{"formula": "Zr₂Mo₂SiC₃", "sg": "P6₃/mmc, no. 194", "xc": "DFT-PBEsol", "bulk modulus [GPa]": 251}
{"formula": "AgBe2BTe4", "sg": "I-42m", "xc": "DFT-r2SCAN", "bulk modulus [GPa]": 62}
{"formula": "TiNbAlB₆", "sg": "P-6m2, no. 187", "xc": "DFT-r2SCAN", "bulk modulus [GPa]": 256}
{"formula": "Co₂Ni₁₃", "sg": "P-1, no. 2", "xc": "DFT-r2SCAN", "bulk modulus [GPa]": 220}
{"formula": "Cu₃Hf₂Nb₂O₁₂", "sg": "Pn-3, no. 201", "xc": "r²SCAN+U", "bulk modulus [GPa]": 223}
{"formula": "Sb3AsSe5S", "sg": "P3m1", "xc": "r²SCAN+rVV10", "bulk modulus [GPa]": 36}
{"formula": "Fe₂CoRu", "sg": "Fm-3m, no. 225", "xc": "DFT-r2SCAN", "bulk modulus [GPa]": 219}
{"formula": "Sr₃LaTi₄N₈", "sg": "P2₁/m, no. 11", "xc": "DFT-r2SCAN", "bulk modulus [GPa]": 136}
{"formula": "TiCu3Si", "sg": "P4/nmm", "xc": "DFT-r2SCAN", "bulk modulus [GPa]": 160}
{"formula": "Cd₂TeS", "sg": "I-42d, no. 122", "xc": "DFT-r2SCAN", "bulk modulus [GPa]": 49}
{"formula": "BaGa₄Te₇", "sg": "Pmn2₁, no. 31", "xc": "DFT-r2SCAN", "bulk modulus [GPa]": 18}
{"formula": "Mg₃GaO₂", "sg": "P6₃/mmc, no. 194", "xc": "DFT-r2SCAN", "bulk modulus [GPa]": 110}